Computed values

According to r2SCAN+U, Mn3O2(OH)2 (I213) has a bulk modulus B_0 of 78 GPa.
According to DFT-r2SCAN, KSrTaTcO₆ (Cmmm) has a bulk modulus B_0 of 193 GPa.